Calculated properties

Calculations on WNi4 in I4/m (+1.5% biaxial strain in the (110) plane) with AM05 yield a calculated energy band gap of 0.0 eV.

Calculations on PbCO3 in Pmmn with LAK yield a calculated energy band gap of 3.8 eV. In the lab, PbCO3 (Pnma) shows a band gap of 4.4 eV.